First-principles data

According to HSE06 on r2SCAN geometries, H interstitial at the Si-core 90° basal Shockley partial dislocation in hexagonal SiC in No. 186 (4H polytype, Burgers vector 1/3⟨1-100⟩, line along ⟨11-20⟩, glide plane (0001), core structure: glide set, with the single-period reconstruction, one defect per 12.3 Å of line) (remark: not checked against measurements) has a most stable charge state (at the core, Fermi level at mid-gap) of 1 e, a most stable charge state (in the bulk, Fermi level at mid-gap) of 1 e, a transition level above the bulk valence band (+1/0, at the core) of 1.84 eV, a transition level above the bulk valence band (0/-1, at the core) of 1.98 eV and a transition level above the bulk valence band (+1/-1, in the bulk) of 1.77 eV.

At the r2SCAN+rVV10 on r2SCAN geometries level, one excess Ag atom in hydrogenated a-Si with 10% H (Fermi level at mid-gap) (remark: not checked against measurements; a learned potential made the glass; no lower charge was tried) shows a most stable charge state of -1 e.

At the PBEsol on r2SCAN geometries level, an extra Li atom in amorphous Y2Si2O7 (Fermi level at mid-gap) (remark: not checked against measurements; a learned potential made the glass) shows a most stable charge state of 1 e.

According to HSE06 on r2SCAN geometries, interstitial Li in amorphous TiO₂ (Fermi level at mid-gap) (remark: not checked against measurements; a learned potential made the glass) has a most stable charge state of 1 e.